DFT results

| Formula | Case | Theory | Remark | Result |
|---|---|---|---|---|
| otherwise hydrogen-terminated Si(001) 2x1 surface | reaction SiH4(g) → SiH3* + H* (dissociative adsorption; SiH3 goes to the Ge atom and H to the Si atom) at the two atoms of one dimer (bare Si and bare Ge), 2.36 nm² surface cell | ωB97M-V//r²SCAN+rVV10 with a CCSD(T) cluster correction | not checked against measurements | adsorption energy before reaction (negative if bound) -0.34 eV; reaction energy (from the separated reactants to the product) -2.20 eV |
| α-cristobalite SiO2(101) with 4.9 Si-H per nm² | etch step (*O)3SiH + HCl(g) → (*O)2SiHCl + *OH (HCl breaking the Si-O back bond), 1.63 nm² surface cell | r²SCAN+rVV10 | not checked against measurements | adsorption energy before reaction (negative if bound) -0.27 eV; reaction energy (from the separated reactants to the product) 0.67 eV; reaction energy (from the separated reactants to the product, at the best site found) 0.11 eV |
| pristine Si(001)(2×1) | reaction AsH2C(CH3)3(g) → AsHC(CH3)3* + H* (dissociative adsorption) at facing atoms of two dimer rows (bare Si and bare Si), 2.36 nm² supercell | RPBE//r²SCAN+rVV10 | not checked against measurements | adsorption energy before reaction (negative if bound) -0.57 eV |
| bare (001) surface of monoclinic HfO<sub>2</sub> | etch step Br2(g) → Br (on 1 Hf and 1 O) + Br (on 2 Hf) (Br2 breaking its Br-Br bond), 1.06 nm² surface cell | HSE06-D3(BJ)//r²SCAN+rVV10 | not checked against measurements; the surface is metastable, as it has a lower form | adsorption energy before reaction (negative if bound) -1.61 eV; reaction energy (from the separated reactants to the product) -1.71 eV |